Computed values

1. VCl2Br2 (Cm), at 3 GPa: LDA electronic DOS in a window of about ±0.2 eV centered on the Fermi energy 0.500 states/eV per atom, spin polarization near the Fermi level 99.85 %, highest spin magnetic moment among all atomic sites 1.168 μ_B
2. RuNiGe4 (R-3m), +2% biaxial strain in the (10-10) plane: LDA electronic DOS in a window of about ±0.2 eV centered on the Fermi energy 0.517 states/eV per atom